## tetragonal Hf1 Ni2 Rh1 (P4/mmm), Mn-on-Rh substitution, 1 in 8
PBEsol+DMFT results
largest lasting moment of a d shell in the paramagnet: 3.445 μB
largest instantaneous moment of a d shell: 3.622 μB